compound; space group; case; functional; result
K2SrSnCl6; R3; -; HSE; "calculated widest gap near the Fermi level 4.713 eV; calculated gap between filled and empty levels 4.713 eV"
(100)-oriented intermetallic Ti₂Nb₃Ru₅ surface; C2/m, #12; 6.5 Å thick film; HSE; density of states within about 0.2 eV of the Fermi level 0.622 states/eV per atom
NbO₁₁PbTaV₂; R3m, #160; -; DD-RSH-CAM; calculated band gap 5.0 eV
strontium platinum palladium oxide (SrPtPdO₆); P312, #149; (112̄0) surface, 10.4 Å thick film; GGA-PBEsol; surface energy 1.3 J/m2
Pd4Cu3In2; C2/m; -; GGA-PBEsol; volume 15 Å³/atom
C₂PbSnTi₄; P2/m, #10; -; r²SCAN; volume 15 Å³/atom
intermetallic NbCr; Pm3̄m, #221; -; DFT-LDA; "density of states within about 0.2 eV of the Fermi level 0.833 states/eV per atom; mean Fermi velocity 5.658 10⁵ m/s"
Mg3Y2Lu2Co2; P2/m; -; r²SCAN; formation energy -0.1 eV/atom
(100)-oriented Cd₂HgS₂Se surface; Cmc2₁, #36; 12.6 Å thick film; r²SCAN; ionization potential 6.0 eV
intermetallic Au₃Cu₄InSn₈; P3m1, #156; -; r²SCAN; "lattice constant a 4.211 Å; lattice constant c 22.64 Å"
nickel copper antimonide (NiCuSb₂); P3̄m1, #164; (112̄0) surface, 8.1 Å thick film; GGA-PBEsol; density of states within about 0.2 eV of the Fermi level 0.443 states/eV per atom
cassiterite (O₂Sn); -; substitutional Ta on the Sn site, on 1 of 8 sublattice sites; r²SCAN; "lattice constant a 4.772 Å; lattice constant c 3.219 Å; mean distance from the doped site to its 6 nearest neighbours 2.014 Å; change in volume per atom 1.079 %"